| Formula | Space group | Functional | Formation energy [eV per atom] |
|---|---|---|---|
| Cs2Se | Fdd2 | r2SCAN | -1.22 |